Computed values

At the r2SCAN meta-GGA level, the (010) orthorhombic YNi₂ surface (No. 63) (without spin polarization) shows an E_surf of 1.48 J/m^2.